Simulation summary

With HSE06 on r2SCAN geometries, we obtain for an O atom (bonded to 1 Ga and 2 Zn; 2.79 Å from the defect) at an O vacancy holding one H (charge -1; as H on metal; the missing O was bonded to 2 Ga and 2 Zn; nearest metals Ga at 1.7 Å, Zn at 2.1 Å, Ga at 2.3 Å, Zn at 2.4 Å and Zn at 2.8 Å) in amorphous Ga-Zn-O with Ga:Zn = 1:1 (remark: such values missed their lab check; a learned potential made the glass; it may ionize in a larger cell; metals trap two of the electrons) a NQCC C_Q for ¹⁷O of 5.22 MHz.
With r2SCAN meta-GGA, we obtain for an O atom (bonded to 3 In and 1 Ga; 2.70 Å from the defect) at interstitial H (charge +1; as a hydroxyl; nearest metals In at 2.5 Å, In at 2.5 Å, In at 2.6 Å, In at 2.9 Å and Ga at 3.0 Å) in amorphous In-Ga oxide (In:Ga = 2:1) (remark: such values missed their lab check; a learned potential made the glass; the sign means little, as η is near 1) a NQCC C_Q for ¹⁷O of -2.30 MHz and an electric-field-gradient (EFG) asymmetry η of 1.
Calculations on an O atom (bonded to 4 Ga; 2.24 Å from the defect) at an O vacancy (charge +2; the missing O was bonded to 3 Ga; nearest metals Ga at 1.6 Å, Ga at 2.0 Å, Ga at 2.1 Å, In at 2.9 Å and Ga at 3.6 Å) in amorphous In-Ga-O with In:Ga = 1:5 with HSE06 on r2SCAN geometries (remark: such values missed their lab check; a learned potential made the glass) yield a NQCC C_Q for ¹⁷O of 4.06 MHz.
Calculations on an O atom (bonded to 3 Ga at 1.82 to 1.95 Å) in amorphous Ga-Zn-O with Ga:Zn = 5:1 (melt-quench model no. 5, without defects) with r2SCAN with semicore states (remark: such values missed their lab check; a learned potential made the glass) yield a NQCC C_Q for ¹⁷O of 6.30 MHz.
With LAK on r2SCAN geometries, we obtain for an O atom (bonded to 1 In and 2 Ga; 1.79 Å from the defect) at interstitial H (charge +1; as a hydroxyl; nearest metals Zn at 2.4 Å, Ga at 2.4 Å, In at 2.6 Å, In at 2.6 Å and In at 2.7 Å) in amorphous In-Ga-Zn oxide (In:Ga:Zn = 1:2:1) (remark: such values missed their lab check; a learned potential made the glass) a NQCC C_Q for ¹⁷O of 4.61 MHz.
Calculations on an O atom (bonded to 2 In and 1 Ga; to 2 In and 2 Ga without the defect; 2.24 Å from the defect) at an O vacancy (charge +2; the missing O was bonded to 2 In and 2 Ga; nearest metals Ga at 2.3 Å, In at 2.4 Å, Ga at 2.4 Å, In at 2.4 Å and Ga at 3.3 Å) in amorphous In-Ga-O with In:Ga = 1:2 with HSE06 on r2SCAN geometries (remark: such values missed their lab check; a learned potential made the glass) yield a NQCC C_Q for ¹⁷O of 4.80 MHz.
Calculations on an O atom (bonded to 3 Ga; 3.89 Å from the defect) at interstitial H (charge +1; as a hydroxyl; nearest metals Ga at 2.4 Å, Ga at 2.4 Å, Ga at 2.8 Å, Zn at 2.9 Å and Ga at 3.0 Å) in amorphous multicomponent oxide with In, Ga and Zn cations in a mole ratio of 1:4:1 with HSE06 on r2SCAN geometries (remark: such values missed their lab check; a learned potential made the glass) yield a NQCC C_Q for ¹⁷O of 5.99 MHz.
Calculations on an O atom (bonded to 4 Zn; 3.92 Å from the defect) at interstitial H (charge -1; as a hydroxyl; nearest metals Zn at 2.5 Å, Zn at 2.5 Å, Zn at 3.3 Å, Zn at 3.4 Å and Zn at 3.6 Å) in amorphous Ga-Zn-O with Ga:Zn = 1:5 with LAK on r2SCAN geometries (remark: such values missed their lab check; a learned potential made the glass; it may ionize in a larger cell; metals trap two of the electrons, and in HSE06 such forms are almost never as stable as charge +1) yield a NQCC C_Q for ¹⁷O of 1.69 MHz.